Simulation summary

| crystal | symmetry | system | theory | remark | result |
|---|---|---|---|---|---|
| the aqueous equilibrium [Ru(C3H4N2)(H2O)5]³⁺ ⇌ [Ru(C3H4N2)(OH)(H2O)4]²⁺ + H⁺ | - | ligand, in any protonation state: imidazole | ωB97M-V/C-PCM//B3LYP-D4 with no outer waters and a literature proton hydration energy | the same calculation in ωB97M-V/SMD missed its lab check | −log₁₀ Ka (T = 25 °C) -12.5 |
| HN(CH₃)₂(ads) → CH₃NHCH₂(ads) + H(ads) on Si-terminated CoSi₂(111) | - | - | RPBE//rev-vdW-DF2 | not checked against measurements | ΔE of reaction with adsorbates at infinite separation 0.52 eV |
| wurtzite gallium(III) nitride | P6₃mc, #186 | Ga-site Sb (SbGa) | DD-RSH-CAM | a further charge may be stable | most positive stable charge 2 e; lowest charge state that is stable 0.00 e |
| gas-phase reaction CuCl(py) → CuCl + pyridine | - | py: pyridine | a collision-limit estimate on ωB97M-V//PBE0-D3(BJ) | not checked against measurements; unsure, as CCSD(T) disagrees | log10(k∞,max/s⁻¹) at 200 °C -1.7; log10(k∞,max/s⁻¹) at 300 °C 1.7; log10(k∞,max/s⁻¹) at 400 °C 4.1 |
| titanium mononitride | Fm-3m, #225 | H interstitial (Hᵢ), lowest-energy site, H coordinated by 4 Ti and 4 N | DFT (r2SCAN) | - | net Bader charge of hydrogen -0.36 e; H Bader volume 2.9 Å3 |
| the reaction SiClF* → SiF* + Cl* on Si/Ti-terminated Ti5Si3(0001) | - | - | optB88-vdW//rev-vdW-DF2 | not checked against measurements; the program warned about an electronic state | ΔE of reaction with adsorbates at infinite separation -0.83 eV |
| gaseous BiI2⁻ | - | triplet, anion of: bismuth diiodide | ωB97M-V//ωB97X-D3(BJ) | - | electronic energy difference (singlet minus triplet) 0.16 eV |
| bond scission of adsorbed CH₃CNHC that gives CH₃CNC* and H* on ruthenium (10-15) | - | - | RPBE//rev-vdW-DF2 | not checked against measurements | ΔE of reaction with adsorbates at infinite separation -0.07 eV |